Calculated properties

With PBEsol, we obtain for VCoCd2 in P4/mmm a formation energy per atom of 0.41 eV atom⁻¹. With PBEsol, we obtain for Hf2NbFe4Ge4 in No. 71 a net spin moment of 0.39 μ_B/atom. Calculations on Rh2RuAl4 in No. 160 with HSE06 yield a V/N of 14.4 Å³/atom. Calculations on ZnGaAsS in No. 160 with r²SCAN+D3(BJ)-ATM yield a theoretical electronic band gap of 1.55 eV. Calculations on cubic perovskite RbMnCl3 with PBEsol yield a formation energy per atom of -1.49 eV atom⁻¹. As measured, RbMnCl3 (hexagonal, hexagonal BaTiO3 type, P63/mmc) has a formation enthalpy of -224.7 kcal/mol (298 K, solution calorimetry). Calculations on C7H5AtO2 in No. 4 with HSE06+D3 yield a theoretical minimum direct energy gap of 3.180 eV. Calculations on LiLuNiSn in No. 216 with HSE06 (remark: doubtful) yield a CBM effective mass of 0.48 mₑ. Calculations on HfTi2B4 in No. 71 with r2SCAN yield a θ_D from elastic constants of 828.1 K.